monoclinic Ni-Ir compound Ni5Ir [C2/m]; r2SCAN+rVV10 (remark: 63% if the elements aren't told apart); percentage of total facet area from the dominant form in the equilibrium morphology: 33 %